| Compound | Space group | Case | Theory | Remark | Result | observed |
|---|---|---|---|---|---|---|
| Co6Fe | C2/m, #12 | - | r²SCAN, with independent particles | - | film k at 248 nm 2.36; film RI at 248 nm 0.96 | - |
| Na5CuI4 | I4/mmm | temperature: 300, bands: hse06, carriers: holes, doping: 19 | strained cells' levels (r²SCAN, without spin-orbit coupling) | - | hole deformation potential Ξh 0.7 eV | - |
| ordered Mg0.5Zn0.5S | Pna21, #33 | wavelength: 355, thickness: 2000, diameter: 80, bias: 5, gap: HSE06, bands: semilocal | HSE06, without spin-orbit coupling | - | calculated absorber energy bandgap (Eg) in the photodiode 3.97 eV | - |
| MnFe2Sn3 | Cmmm | (221) surface | DFT-r2SCAN | - | specific surface energy 1.07 J/m^2 | - |
| Cu2Ba4O7 | C2/m, #12 | - | r²SCAN+U | - | enthalpy of formation -2.03 eV atom⁻¹ | - |
| Mg6SeS5(131) | C2/m, #12 | - | DFT-r2SCAN | - | ionization potential (IP) 5.72 eV | - |
| monoclinic Nb6C5 | C2/m, #12 | - | DFT-r2SCAN | - | r2SCAN electron-phonon resistivity at 300 K in the lowest-resistivity direction 28.55 μΩ·cm; phonon-limited resistivity–density product at 300 K 263.4 μΩ cm g/cm³ | - |
| Nb2DyRb3O8 | P-3m1, #164 | - | DFT-r2SCAN | 4f moments left out | net magnetic moment μ 0.00 Bohr magnetons per atom | - |
| YCBr | C2/m, #12 | - | optB86b-vdW | - | net magnetic moment μ 0.00 Bohr magnetons per atom | - |
| SnMgAg2Se4 | P-42m, #111 | - | DFT-r2SCAN | - | net magnetic moment μ 0.00 Bohr magnetons per atom | - |
| Zr2NTe | R3m, #160 | - | DFT-r2SCAN | - | volume 17.7 Å^3/atom | - |
| Te2SeO7 | Pmn21 | - | HSE06+D3 | - | orientation-averaged phonon thermal conductivity at 300 K excluding phonon-isotope scattering (BTE with the HSE06 hybrid functional) 1.71 W/m·K; relative increase in HSE06 κph at T = 300 K with all elements monoisotopic 0.58 % | - |
| Pt7YSb2 | I4/mmm, #139 | - | Eliashberg theory (on r²SCAN's linear response, with PBEsol's spin-orbit correction) | - | Sommerfeld constant from r2SCAN with any spin-orbit coupling correction included 7.96 mJ/(mol K²); r2SCAN superconducting critical temperature from the anisotropic Eliashberg equations with any spin–orbit coupling (SOC) correction applied 0.0 K; r2SCAN e-ph coupling parameter λ (incl. SOC correction, if any) 0.20; superconducting critical temperature Tc (isotropic Migdal–Eliashberg, r2SCAN, with any spin–orbit coupling correction) 0.0 K; λep⟨(ħω)²⟩ 33.8 meV²; logarithmic average phonon frequency ω_log in r2SCAN, including any spin-orbit correction 10.3 meV | - |
| Sr2PCl | R-3m, #166 | - | r²SCAN+rVV10 | - | lattice thermal conductivity along the a axis at 300 K from the Boltzmann transport equation with r2SCAN 3.32 W/m·K; lattice thermal conductivity along the b axis at 300 K (BTE, r2SCAN) 3.32 W/m·K; c-axis phonon thermal conductivity κph at T = 300 K (Boltzmann transport equation, r²SCAN meta-GGA) 1.57 W/m·K; thermal-conductivity-weighted median phonon mean free path at 300 K from r2SCAN BTE calculations 13.2 nm; isotope-pure κph at T = 300 K, averaged over directions (BTE, r2SCAN) 2.76 W/m·K; r2SCAN BTE 4ph share of heat-carrying phonon scattering at T = 300 K 22.1 % | - |
| Pt2NaSe3 | P63mc, #186 | - | DFT-r2SCAN | - | largest principal value of the r2SCAN BTE lattice thermal conductivity tensor at 300 K 3.80 W/m·K | - |
| In8MgLa2(113) | P4/mmm, #123 | - | DFT-r2SCAN | - | specific surface energy 0.66 J/m^2 | - |
| wurtzite MgS | - | - | DFT-PBEsol | - | minimum principal piezoelectric strain coefficient for a field along the polar axis -7.9 pC/N; largest squared coupling factor of the thickness-shear mode 12.9 %; highest e31,f of a substrate-clamped film 0.67 C m⁻²; (e31,f²/ε)_max 6.3 GPa; clamped piezoelectric film sensing FoM 9.5 GV/m | - |
| SnYGe | Cmcm, #63 | - | DFT-r2SCAN | - | net magnetic moment μ 0.00 Bohr magnetons per atom | - |
| Ni6Co7 | R-3m, #166 | - | DFT-r2SCAN | - | maximum local moment m_max 2.03 μB; saturation magnetization 1.41 T; Fermi-level spin polarization magnitude 70 %; energy of the lowest non-ferromagnetic order relative to the ferromagnetic state 28 meV per magnetic atom | - |
| RePO5 | C2/c | - | DFT-r2SCAN | - | enthalpy of formation -2.01 eV atom⁻¹ | - |
| Nb3Zr5Ba3LiO21 | Cmc21, #36 | - | DFT-r2SCAN | - | net magnetic moment μ 0.00 Bohr magnetons per atom | - |
| rock salt LiCl | Fm-3m, #225 | - | DFT-r2SCAN | - | incompressibility 35 GPa | bulk modulus 31.9 GPa (piston volume) |
| Ga2Ag2TeS3 | C2, #5 | - | r²SCAN+rVV10 | - | mass per unit volume 5.18 g/cc; energy above the lowest-energy combination of other phases 24 meV per atom; E_coh 3.52 eV atom⁻¹ | - |
| Ho2CdH2 | I4/mmm | - | DFT-r2SCAN | - | volume 16.8 Å^3/atom | - |
| AgIn3Sb2Te2 | P-4m2 | - | HSEsol | - | calculated direct band gap 0.44 eV; mass per unit volume 5.91 g/cc; energy above the lowest-energy combination of other phases 7 meV per atom | - |
| PbCa3S4 | R-3m, #166 | - | DD-RSH-CAM with spin-orbit coupling | - | calculated DD-RSH-CAM Eg(min. direct) − Eg(fundamental) 0.00 eV | - |
| ordered MgTe0.5S0.5 | R3m, #160 | - | DFT-HSE06 | - | calculated direct band gap 2.36 eV | - |
| In2ZnCu2S5 | Cm, #8 | - | r²SCAN's bands fitted to HSE06's (with spin-orbit coupling) | - | Eg used (HSE06+SOC) 1.17 eV | - |
| NiCu7 | Fm-3m | - | r²SCAN, for the best-conducting or the mean polarisation | above a zero of ε1 at 4.66 eV that is too damped to count | first plasmon energy Ep (best-conducting or mean polarisation) 10.49 eV | - |
| Sr2CaAlO4F | Fmmm | - | DFT-r2SCAN | - | electronic contribution to the dielectric constant from r2SCAN 3.21 | - |
| CoGa | P21 | - | DFT-r2SCAN | - | mass per unit volume 8.65 g/cc; energy above the lowest-energy combination of other phases 84 meV per atom; E_coh 3.89 eV atom⁻¹; density of states at the Fermi level 0.55 per eV per atom | - |
| MoTeSe | P-3m1, #164 | - | r²SCAN+rVV10 | - | mass per unit volume 7.25 g/cc; energy above the lowest-energy combination of other phases 29 meV per atom; E_coh 4.24 eV atom⁻¹ | - |